With DFT-PBEsol, we obtain for a neutral missing Rh atom (site 3 of 3) in Sr8Rh5 [No. 221] (Sr-rich environment, 26 atoms per supercell) a defect formation energy of 0.06 eV.